First-principles data

crystal; symmetry; method; absorption cross section per unit volume of a small sphere in water from 400 to 700 nm [μm²/μm³]; absorption cross section per unit volume of a small sphere in water from 700 to 1350 nm [μm²/μm³]
Zr2TiAl3; P63/mmc, #194; r2SCAN; 14; 4.4
La4BiSbTe2; P2/m, #10; r²SCAN+rVV10; 11; 14
La2Rh2Ir3B4; Fmmm, #69; r2SCAN; 14; 4.3
CaZnAl; Pnma; r2SCAN; 16; 4.9
Sr2Sc2Sb2S; I4/mmm, #139; r²SCAN+rVV10; 12; 8.3
YAuZn2; Cmcm, #63; r2SCAN; 18; 5.9
MgPdGa2; Cmcm, #63; r2SCAN; 17; 3.7
NiZr2S4; Fd-3m; r2SCAN; 20; 7.7